## hydroxylated α-quartz SiO2(10-10) with 7.6 vicinal Si–OH per nm², band of the Si-O stretch of OH bonded to Hf and Si (2 modes per cell) at the reacting site after the step O-H* + HfCl4 → O-HfCl3* + HCl, cell area 1.3 nm²
r²SCAN+rVV10 results
remark: not checked against measurements; the product may have lower forms
integrated IR absorption intensity per cell, polarised along the surface normal: 46 km/mol

## β-Si3N4(0001) with 6.0 NH2/nm² and 6.0 NH/nm², band of the N-H stretch of weakly hydrogen-bonded NH bonded to Hf and Si (one mode per cell) at the reacting site before the step N-Hf(NH2)(NMe2)2* + NH3 → N-Hf(NH2)2(NMe2)* + HNMe2 (earlier: Hf(NMe2)4 binds at N-H and loses NMe2 as HNMe2, then NH3 replaces the grafted group's NMe2 with NH2, releasing HNMe2), cell area 1.5 nm²
rev-vdW-DF2 results
remark: not checked against measurements
integrated IR absorption intensity per cell, polarised along the surface normal: 3.6 km/mol

## clean p(2×2)-reconstructed Si(100) surface with asymmetric dimers, band of the rock of CH2 bonded to C and N (mixed with the rock of CH3 bonded to C; 4 modes per cell) at the reacting site after the step Hf(NEtMe)4 → Hf(NEtMe)3* + NEtMe*, cell area 1.2 nm²
PBEsol results
remark: not checked against measurements; the product may have lower forms
integrated IR absorption intensity per cell, polarised along the surface normal: 1.9 km/mol

## hydroxyl-terminated hexagonal La2O3(0001) with a surface OH density of 10.0 nm⁻², band of the symmetric Hf-O stretch of O bonded to Hf and three La (mixed with the La-O stretch of O bonded to Hf and three La; one mode per cell) at the reacting site after the step O-H* + O-HfCl3* → (O)2HfCl2* + HCl (earlier: HfCl4 binds at O-H and loses Cl as HCl), cell area 1.2 nm²
rev-vdW-DF2 results
remark: not checked against measurements; one of several forms of this termination; the product may have lower forms
integrated IR absorption intensity per cell, polarised along the surface normal: 75 km/mol

## otherwise clean Si0.75Ge0.25(001)-2×1, band of the Si-Cl stretch of Cl bonded to Si (one mode per cell) at the reacting site before the step Cl* + H* → HCl(g) (at neighbouring atoms of two dimers in one row (Si-Cl and Si-H)), 2.4 nm² cell
PBEsol results
remark: not checked against measurements
integrated IR absorption intensity per cell, polarised along the surface normal: 24 km/mol

## a-InGaZnO4 surface at a coverage of 6.9 OH/nm², band of the Al-O stretch of OH bonded to Al and In (mixed with the symmetric Al-C stretch of CH3 bonded to Al; 2 modes per cell) at the reacting site after the step O-H* + AlMe3 → O-AlMe2* + CH4, cell area 1.2 nm²
PBEsol results
remark: not checked against measurements; one small patch, and a learned potential made the glass; the product may have lower forms; rough, from few k-points
IR intensity per cell summed over both in-plane directions: 150 km/mol

## hydroxylated monoclinic HfO2(001), with 7.6 bridging OH per nm², band of the antisymmetric Hf-O stretch of O bonded to three Hf (the 3rd highest in wavenumber of 3 such; one mode per cell) at the reacting site before the step O-H* + (O)2HfCl2* → (O)3HfCl* + HCl (earlier: HfCl4 binds at O-H and loses Cl as HCl, then the grafted group loses Cl as HCl to another O-H; one surface proton had also moved), 1.1 nm² cell
r²SCAN+rVV10 results
remark: not checked against measurements; less sure, as it couples to atoms that were held
integrated IR absorption intensity per cell, polarised along the surface normal: 1.2 km/mol

## clean TiN(100), band of the antisymmetric deformation of CH3 bonded to Si (6 modes per cell) at the reacting site after the step SiMe3Cl → SiMe3* + Cl*, cell area 1.2 nm²
r²SCAN+rVV10 results
remark: not checked against measurements; the product may have lower forms
integrated IR absorption intensity per cell, polarised along the surface normal: 4.4 km/mol

## bare Ru(0001), band of the antisymmetric deformation of CH3 bonded to C (2 modes per cell) at the reacting site before the step Et* → CH2=CH2* + H* (earlier: Et is adsorbed alone), 1.0 nm² cell
r²SCAN+rVV10 results
remark: not checked against measurements
integrated IR absorption intensity per cell, polarised along the surface normal: 1.7 km/mol

## pristine Mo(110), band of the in-plane vibration of H bonded to three Mo (the higher in wavenumber of 2 such; one mode per cell) at the reacting site before the step Et* + H* → C2H6 (earlier: C2H6 dissociates at a bond to H), cell area 1.1 nm²
PBEsol results
remark: not checked against measurements
integrated IR absorption intensity per cell, polarised along the surface normal: 0.0 km/mol

## bare Al(111), band of the C-O stretch of CO bonded to Ru (the lower in wavenumber of 2 such; one mode per cell) at the reacting site after the step Ru(dmbd)(CO)3 → Ru(dmbd)(CO)2* + CO* (dmbd = 2,3-dimethylbutadiene), 1.1 nm² cell
r²SCAN+rVV10 results
remark: not checked against measurements; the product may have lower forms
integrated IR absorption intensity per cell, polarised along the surface normal: 0.6 km/mol

## bare Co(0001), band of the scissor of CH2 bonded to C and S (one mode per cell) at the reacting site after the step EtSH → SEt* + H* (EtSH dissociates at a bond to H), 0.8 nm² cell
rev-vdW-DF2 results
remark: not checked against measurements; the product may have lower forms
integrated IR absorption intensity per cell, polarised along the surface normal: 0.5 km/mol